*MoBr₃ → *MoBr₂ + *Br on t-MoSi₂(112) (tetragonal phase, Si-terminated); harmonic transition-state theory on rev-vdW-DF2 (remark: this method missed its lab check on barriers); log10 of the forward rate constant in s⁻¹ (200 °C): 11.5; log10 of the forward rate constant in s⁻¹ (300 °C): 11.6; log10 of the forward rate constant in s⁻¹ (400 °C): 11.7; log10 of the backward rate constant in s⁻¹ (300 °C, per site at unit coverages): 8.2
gas-phase reaction AlF3(OH2) → AlF3 + H2O; PBE0-D3(BJ); Al-O distance to the leaving ligand in the reactant: 1.935 Å; total Wiberg-Mayer bond order to the leaving ligand: 0.35; relaxed force constant of the bond that breaks: 130 N/m; Bader charge on the leaving ligand in the reactant: 0.04 e; electronic dissociation energy to unrelaxed fragments: 153 kJ/mol
Si substituting for Al at the (101)[010] symmetric tilt grain boundary in θ-CuAl2, 1.08 solute atoms per nm²; GGA-PBEsol (remark: not checked against measurements; a lower structure of the clean boundary exists); segregation energy from the same sort of site in bulk CuAl2 (negative if bound) (most stable site): -0.03 eV
AlNi₃ (Pm-3m, No. 221), Cl at a vacancy trap on the Al sublattice; PBEsol on rescaled r²SCAN geometries (remark: not checked against measurements; run without spin, though r2SCAN would give the crystal moments; the small cell strains the interstitial, raising its energy); log10 of the vacancies per host atom needed to trap half of the Cl (100 °C): -51.8; log10 of the vacancies per host atom needed to trap half of the Cl (400 °C): -29.3; log10 of the vacancies per host atom needed to trap half of the Cl (800 °C): -18.9